MgAg2SiS4 [Fmm2] by GGA-PBEsol -> energy at which optical absorption first reaches 10 per micrometre 3.036 eV, optical reflectivity at a wavelength of 589 nm 22.11 %, real part of the complex refractive index at 589 nm 2.773, k (589 nm) 0.080, real part of the complex refractive index at 193 nm 2.501, k (193 nm) 1.607
monoclinic Zn4STe3 [Cm, #8] by GGA-PBEsol -> energy at which optical absorption first reaches 10 per micrometre 2.503 eV, optical reflectivity at a wavelength of 589 nm 29.51 %, real part of the complex refractive index at 589 nm 3.371, k (589 nm) 0.153, real part of the complex refractive index at 193 nm 1.558, k (193 nm) 2.364
orthorhombic Cs2LiSb [Cmcm, #63] by rMGGAC -> energy at which optical absorption first reaches 10 per micrometre 2.331 eV, optical reflectivity at a wavelength of 589 nm 24.80 %, real part of the complex refractive index at 589 nm 2.982, k (589 nm) 0.072, real part of the complex refractive index at 193 nm 1.065, k (193 nm) 0.949
monoclinic LaScO4 [Cm, #8] by r2SCAN meta-GGA -> energy at which optical absorption first reaches 10 per micrometre 4.282 eV, optical reflectivity at a wavelength of 589 nm 13.94 %, real part of the complex refractive index at 589 nm 2.192, k (589 nm) 0.000, real part of the complex refractive index at 193 nm 2.469, k (193 nm) 1.024
monoclinic As2SSe2 [C2/m, #12] by HSE06+D3(BJ) -> energy at which optical absorption first reaches 10 per micrometre 1.397 eV, optical reflectivity at a wavelength of 589 nm 57.05 %, real part of the complex refractive index at 589 nm 6.091, k (589 nm) 2.538, real part of the complex refractive index at 193 nm 0.525, k (193 nm) 1.814; vs measured: As2SSe2 (amorphous): refractive index 2.7 (at 1550 nm)
Cu2AlBS4 [C2] by r2SCAN meta-GGA -> energy at which optical absorption first reaches 10 per micrometre 3.207 eV, optical reflectivity at a wavelength of 589 nm 23.10 %, real part of the complex refractive index at 589 nm 2.851, k (589 nm) 0.000, real part of the complex refractive index at 193 nm 2.664, k (193 nm) 1.101
monoclinic Li5CuO4 [C2/m, #12] by GGA-PBEsol -> energy at which optical absorption first reaches 10 per micrometre 1.580 eV, optical reflectivity at a wavelength of 589 nm 27.19 %, real part of the complex refractive index at 589 nm 2.033, k (589 nm) 1.403, real part of the complex refractive index at 193 nm 1.492, k (193 nm) 0.744
tetragonal Bi2OS2 [P4/nmm, #129] by HSE12 -> energy at which optical absorption first reaches 10 per micrometre 2.028 eV, optical reflectivity at a wavelength of 589 nm 40.10 %, real part of the complex refractive index at 589 nm 4.382, k (589 nm) 0.543, real part of the complex refractive index at 193 nm 1.678, k (193 nm) 2.533